Calculated properties

[PBE0-D3(BJ)//ωB97X-D3(BJ)] gas-phase dissociative ionization e⁻ + TaCl5(NHMe2) → TaCl5 + HNMe2⁺ + 2 e⁻ (remark: not checked against measurements): thermochemical threshold energy at 0 K = 9.34 eV
[PBE0-D3(BJ)//ωB97X-D3(BJ)] gas-phase dissociative ionization e⁻ + Zr(NH2)3(NMe2) → Zr(NH2)3 + NMe2⁺ + 2 e⁻ (remark: not checked against measurements; a ground state's spin is unsure; the ion is taken intact, though it has a lower isomer): thermochemical threshold energy at 0 K = 12.26 eV
[PBE0-D3(BJ)//ωB97X-D3(BJ)] gas-phase dissociative ionization e⁻ + Al(acac)3 → Al(acac)2 + acac⁺ (rearranged) + 2 e⁻, acac: acetylacetonato (remark: not checked against measurements): thermochemical threshold energy at 0 K = 12.67 eV
[r²SCAN-D4//ωB97X-D3(BJ)] gas-phase dissociative electron attachment e⁻ + SiF3(Me-amd) → SiF3 + Me-amd⁻, Me-amd: N,N'-dimethylacetamidinato (remark: not checked against measurements): thermochemical threshold energy at 0 K = 2.84 eV
[r²SCAN-D4//ωB97X-D3(BJ)] gas-phase ion-pair formation e⁻ + Sb(NMe2)2 → Sb(NMe2)⁺ + NMe2⁻ + e⁻ (remark: not checked against measurements): thermochemical threshold energy at 0 K = 8.32 eV
[CCSD(T)//ωB97X-D3(BJ)] electron-attachment-induced cleavage of vapor-phase RuI2(CO) into neutral RuI(CO) and the atomic iodine anion (remark: not checked against measurements; a ground state's spin is unsure): thermochemical threshold energy at 0 K = -0.55 eV
[PBE0-D3(BJ)//ωB97X-D3(BJ)] e + PtOBr → O + PtBr+ + 2e (dissociative ionization, gas phase) (remark: not checked against measurements; a ground state's spin is unsure): thermochemical threshold energy at 0 K = 13.12 eV
[r²SCAN-D4//ωB97X-D3(BJ)] gas-phase dissociative electron attachment e⁻ + MeCHO → HCO + CH3⁻, parent molecule: acetaldehyde (remark: not checked against measurements): thermochemical threshold energy at 0 K = 3.46 eV
[CCSD(T)//ωB97X-D3(BJ)] the gas-phase dissociative ionization e⁻ + LuI2 → LuI + I⁺ + 2 e⁻ (remark: not checked against measurements; includes a large, rough spin-orbit shift): thermochemical threshold energy at 0 K = 13.23 eV
[ωB97M-V//ωB97X-D3(BJ)] the gas-phase dissociative electron attachment e⁻ + SiF3(OPh) → SiF2(OPh)⁻ + F (remark: not checked against measurements): thermochemical threshold energy at 0 K = 4.48 eV
[CCSD(T)//ωB97X-D3(BJ)] the gas-phase ion-pair formation e⁻ + W(O)H → WH⁺ + O⁻ + e⁻ (remark: not checked against measurements; some of this molecule's thresholds have a large triples correction): thermochemical threshold energy at 0 K = 13.76 eV
[CCSD(T)//ωB97X-D3(BJ)] gas-phase electron-impact dissociative ionization GeCl2Br2 + e⁻ → Br⁺ + GeCl2Br + 2e⁻ (remark: not checked against measurements): thermochemical threshold energy at 0 K = 14.85 eV
[B2GP-PLYP-D3(BJ)//ωB97X-D3(BJ)] the gas-phase dissociative ionization e⁻ + FeBr(CO) → Fe(CO) + Br⁺ + 2 e⁻ (remark: not checked against measurements; a ground state's spin is unsure): thermochemical threshold energy at 0 K = 16.04 eV
[B2GP-PLYP-D3(BJ)//ωB97X-D3(BJ)] gas-phase dissociative electron attachment e⁻ + GeCl3(NHtBu) → GeCl3⁻ + NHtBu (remark: not checked against measurements): thermochemical threshold energy at 0 K = -0.35 eV
[ωB97M-V//ωB97X-D3(BJ)] ion-pair production in the gas phase (e + BH(OH)2 → BH(OH)⁺ + OH⁻ + e) (remark: not checked against measurements): thermochemical threshold energy at 0 K = 11.52 eV
[PBE0-D3(BJ)//ωB97X-D3(BJ)] the gas-phase dissociative electron attachment e⁻ + BH3(NH3) → BH2(NH3) + H⁻ (remark: not checked against measurements): thermochemical threshold energy at 0 K = 3.57 eV
[PBE0-D3(BJ)//ωB97X-D3(BJ)] gas-phase dissociative ionization e⁻ + Ru(MeCp)(dmpd) → Ru(dmpd)⁺ + MeCp + 2 e⁻, dmpd: 2,4-dimethylpentadienyl (remark: not checked against measurements): thermochemical threshold energy at 0 K = 10.77 eV
[r²SCAN-D4//ωB97X-D3(BJ)] e + TeI4 → I + TeI3+ + 2e (dissociative ionization, gas phase) (remark: not checked against measurements): thermochemical threshold energy at 0 K = 8.47 eV
[PBE0-D3(BJ)//ωB97X-D3(BJ)] gas-phase dissociative ionization e⁻ + GeH2(NCMe) → GeH(NCMe)⁺ + H + 2 e⁻, NCMe: acetonitrile (remark: not checked against measurements): thermochemical threshold energy at 0 K = 8.96 eV
[ωB97M-V//ωB97X-D3(BJ)] the gas-phase dissociative ionization e⁻ + InCl3(py) → InCl3⁺ + pyridine + 2 e⁻, py: pyridine (remark: not checked against measurements): thermochemical threshold energy at 0 K = 12.43 eV
[ωB97M-V//ωB97X-D3(BJ)] the gas-phase dissociative electron attachment e⁻ + SnH(vinyl) → SnH⁻ + C2H3 (remark: not checked against measurements): thermochemical threshold energy at 0 K = 1.64 eV
[ωB97M-V//ωB97X-D3(BJ)] gas-phase electron-impact dissociative ionization TaFCl4 + e⁻ → F⁺ + TaCl4 + 2e⁻ (remark: not checked against measurements): thermochemical threshold energy at 0 K = 22.70 eV
[B2GP-PLYP-D3(BJ)//ωB97X-D3(BJ)] gas-phase dissociative electron attachment e⁻ + Zr(OMe)4(OH2) → Zr(OMe)3(OH2)⁻ + OCH3 (remark: not checked against measurements): thermochemical threshold energy at 0 K = 4.66 eV
[CCSD(T)//ωB97X-D3(BJ)] gas-phase DEA process e⁻ + P(SiH3) → P + SiH3⁻ (remark: not checked against measurements): thermochemical threshold energy at 0 K = 1.16 eV
[PBE0-D3(BJ)//ωB97X-D3(BJ)] gas-phase dissociative ionization e⁻ + W(iPr)F5 → WF5 + iPr⁺ + 2 e⁻ (remark: not checked against measurements): thermochemical threshold energy at 0 K = 9.18 eV
[PBE0-D3(BJ)//ωB97X-D3(BJ)] gas-phase dissociative electron attachment e⁻ + GaCl(OiPr) → Ga(OiPr) + Cl⁻ (remark: not checked against measurements): thermochemical threshold energy at 0 K = -1.27 eV
[B2GP-PLYP-D3(BJ)//ωB97X-D3(BJ)] non-resonant production of the W⁺/O⁻ ion pair by electron impact on gaseous WO (remark: not checked against measurements; includes a large, rough spin-orbit shift; a ground state's spin is unsure): thermochemical threshold energy at 0 K = 13.78 eV
[B2GP-PLYP-D3(BJ)//ωB97X-D3(BJ)] electron-induced dipolar dissociation of gaseous ReF5 into F⁻ and ReF4⁺ (remark: not checked against measurements): thermochemical threshold energy at 0 K = 10.45 eV
[B2GP-PLYP-D3(BJ)//ωB97X-D3(BJ)] gas-phase dissociative electron attachment e⁻ + SiMe2Ph → SiMe2 + Ph⁻ (remark: not checked against measurements): thermochemical threshold energy at 0 K = 2.22 eV
[ωB97M-V//ωB97X-D3(BJ)] gas-phase dissociative electron attachment e⁻ + LaCl3(NCMe) → LaCl2(NCMe) + Cl⁻, NCMe: acetonitrile (remark: not checked against measurements): thermochemical threshold energy at 0 K = 1.54 eV
[B2GP-PLYP-D3(BJ)//ωB97X-D3(BJ)] the gas-phase dissociative ionization e⁻ + Si(CF3)Cl2 → Si(CF3)Cl⁺ + Cl + 2 e⁻ (remark: not checked against measurements): thermochemical threshold energy at 0 K = 12.70 eV
[CCSD(T)//ωB97X-D3(BJ)] electron-attachment-induced cleavage of vapor-phase SiH2I into neutral SiH2 and the atomic iodine anion (remark: not checked against measurements): thermochemical threshold energy at 0 K = -0.75 eV